First-principles data

According to LAK on r2SCAN geometries, an O atom (bonded to 2 In and 1 Ga; 2.83 Å from the defect) at an O vacancy holding two H (charge +2; as one H on metal and a hydroxyl; the missing O was bonded to 3 In and 1 Ga; nearest metals Ga at 1.9 Å, In at 2.3 Å, In at 2.4 Å, In at 2.6 Å and In at 3.5 Å) in InGaZnO4 (amorphous, low density, 5.53 g/cm³) (remark: such values missed their lab check; a learned potential made the glass; includes a lasting rearrangement of the glass; the sign means little, as η is near 1) has a nuclear quadrupole coupling constant C_Q of ¹⁷O of -3.96 MHz.